Simulation summary

r²SCAN + Kubo-Greenwood on PBEsol geometries run on ruthenium aluminide [#221], Mo randomly substituted for Al, 12% of Al sites, equivalent to 6.1 per 100 total lattice sites, no thermal vibrations, isotropic average (remark: not checked against measurements) finished: residual resistivity ρ_0 = 35.5 micro-ohm cm, residual resistivity per unit defect concentration = 5.8 μΩ cm per % of sites
r²SCAN + Kubo-Greenwood on PBEsol geometries run on TaN [Fm-3m], randomly placed Si atoms on Ta sites, 2.9 per 100 lattice sites, or 6% of the Ta sites, atoms at rest, averaged over directions (remark: not checked against measurements; may be somewhat high, as the method gives the perfect crystal a resistivity too; the perfect host distorts too; part may come from the host's own distortion) finished: residual resistivity ρ_0 = 64.6 micro-ohm cm, residual resistivity per unit defect concentration = 22 μΩ cm per % of sites
LDA + Kubo-Greenwood on PBEsol geometries run on Al3Ti [I4/mmm], randomly placed Ti atoms on Al sites, D022 structure, 3.1 per 100 lattice sites, or 4% of the Al sites, atoms at rest, averaged over directions (remark: not checked against measurements) finished: residual resistivity ρ_0 = 79.0 micro-ohm cm, residual resistivity per unit defect concentration = 25 μΩ cm per % of sites
LDA + Kubo-Greenwood on PBEsol geometries run on VSi2 [P6222], randomly placed Si vacancies, 5.8 per 100 lattice sites, or 9% of the Si sites, atoms at rest, averaged over directions (remark: not checked against measurements; the host has few or slow carriers, so it may be off severalfold) finished: residual resistivity ρ_0 = 165 micro-ohm cm, residual resistivity per unit defect concentration = 28 μΩ cm per % of sites
LDA + Kubo-Greenwood on PBEsol geometries run on dimolybdenum nitride [#141], N lattice sites left vacant at random, 9% of N sites, equivalent to 3.1 per 100 total lattice sites, no thermal vibrations, isotropic average (remark: not checked against measurements; the perfect host distorts too; even the perfect host changes shape in PBEsol, so it may not keep this structure) finished: residual resistivity ρ_0 = 55.4 micro-ohm cm, residual resistivity per unit defect concentration = 18 μΩ cm per % of sites
PBEsol + Kubo-Greenwood run on zirconium trialuminide [#221], Zr lattice sites left vacant at random, 23% of Zr sites, equivalent to 5.8 per 100 total lattice sites, no thermal vibrations, isotropic average (remark: not checked against measurements) finished: residual resistivity ρ_0 = 85.0 micro-ohm cm, residual resistivity per unit defect concentration = 15 μΩ cm per % of sites
r²SCAN + Kubo-Greenwood on PBEsol geometries run on Al3Ir [P63/mmc], antisite disorder, long-range order parameter 0.75, where 1 is ordered and 0 random, atoms at rest, averaged over directions (remark: not checked against measurements; the perfect host distorts too; the lattice partly rebuilt itself on relaxing) finished: residual resistivity ρ_0 = 226 micro-ohm cm
PBEsol + Kubo-Greenwood run on AlCu [#12], Cu randomly substituted for Al, 12% of Al sites, equivalent to 6.0 per 100 total lattice sites, no thermal vibrations, isotropic average (remark: not checked against measurements) finished: residual resistivity ρ_0 = 14.5 micro-ohm cm, residual resistivity per unit defect concentration = 2.4 μΩ cm per % of sites